Simulation summary

Q: What does r²SCAN+rVV10 give for the reaction SiH2(NEt2)2 → SiH2(NEt2)* + NEt2* (dissociative adsorption) on clean, OH-free siloxane surface of α-quartz SiO₂(0001) (calculated in a cell of 1.44 square nanometers) (remark: this method missed its lab check on barriers; may be largely strain; the saddle may be that of another motion)?
A: The activation barrier (from the adsorbed state) is 3.70 eV, the transition-state energy (relative to the separated reactants) is 3.11 eV and the overall barrier (largest rise from any state to a later one) is 3.70 eV.

Q: What does HSE06-D3(BJ)//r²SCAN+rVV10 give for the etch step (*Ge)(*GeH)2GeI + I(g) → (*GeH)2GeI2 + *Ge• (I• breaking the Ge-Ge back bond) on Ge(110), with one H on each top Ge atom (1.36 nm² cell) (remark: this method missed its lab check on barriers; its electronic state is in doubt; semilocal DFT tends to lower or remove radicals' barriers)?
A: The activation barrier (from the adsorbed state) is 0.55 eV and the reverse barrier is 0.56 eV.